Formula  Symmetry  Functional  Plasma frequency [eV]  rms band velocity at the Fermi level [×10⁵ m/s]  Product of resistivity and mean free path [×10⁻¹⁶ Ω m²]  min. plasma freq. [eV]  Largest principal value of ωp [eV]  ρλ along the most favorable axis [×10⁻¹⁶ Ω m²]
Zr-Ru-Rh compound Zr4Ru3Rh  Pmmm  r2SCAN  4.54  5.18  13.6  4.15  4.87  12.0
Hf4ZnAlC2  P-6m2  r2SCAN  4.19  5.33  15.9  1.87  4.96  11.6